CsCa$_{2}$Br$_{5}$ (Immm) / HSE06 / calculated bandgap 5.21 eV
Ac$_{2}$Pa$_{2}$O$_{7}$ (Fd$\bar{3}$m) / HSE06 / calculated bandgap 1.04 eV
ordered Ba$_{0.5}$Ca$_{0.5}$ (Pmma) / r²SCAN / calculated bandgap 0.00 eV
LiBa$_{2}$AlSi$_{2}$ (Ibam) / HSE06 / calculated bandgap 0.00 eV
ScIrPtSn (F$\bar{4}$3m) / HSE06 / calculated bandgap 0.00 eV
NdBrCl2 (P21/m) / HSE06 (remark: 4f levels left out) / calculated bandgap 4.97 eV
C$_{7}$H$_{5}$ClN$_{2}$O$_{2}$ (P$\bar{1}$) / HSE06 / calculated bandgap 3.07 eV
C$_{7}$H$_{10}$CuO$_{10}$ (P$\bar{1}$) / r²SCAN+rVV10 / calculated bandgap 1.70 eV
PaTaMn$_{2}$H$_{6}$ (R$\bar{3}$m) / HSE06 / calculated bandgap 0.00 eV
V$_{3}$SBr$_{6}$Cl (Cm) / HSE06 / calculated bandgap 2.10 eV
SrLaMnFeO$_{6}$ (Cm) / HSE06 / calculated bandgap 2.52 eV
C15H13BrO5S (P-1) / HSE06 / calculated bandgap 3.40 eV
LuInO$_{3}$ (P6$_{3}$cm) / HSE06 / calculated bandgap 3.34 eV
C$_{9}$H$_{10}$N$_{4}$O (P$\bar{1}$) / HSE06 / calculated bandgap 4.48 eV
Sc$_{3}$IrO$_{7}$ (C222$_{1}$) / HSE06 / calculated bandgap 1.61 eV
AgHgPO4 (Fdd2) / HSE06 / calculated bandgap 1.87 eV
Mo2AlSi3 (P1) / r²SCAN / calculated bandgap 0.00 eV
C$_{10}$H$_{6}$N$_{2}$O$_{4}$ (P$\bar{1}$) / r²SCAN+rVV10 / calculated bandgap 2.16 eV
NiFe$_{2}$I$_{8}$ (C2/m) / r²SCAN+U+rVV10 / calculated bandgap 1.27 eV
Ti$_{4}$BiN (Cmcm) / r²SCAN / calculated bandgap 0.00 eV
C$_{7}$H$_{8}$Cl$_{3}$N (P2$_{1}$/c) / HSE06 / calculated bandgap 3.91 eV
Rb$_{2}$Ag$_{3}$Cl$_{8}$ (P4/mmm) / r²SCAN+rVV10 / calculated bandgap 0.00 eV
BaRhO3 (P63/mmc) / HSE06 / calculated bandgap 0.00 eV
Tm$_{3}$B$_{5}$O$_{12}$ (Pmna) / r²SCAN (remark: 4f levels left out) / calculated bandgap 5.97 eV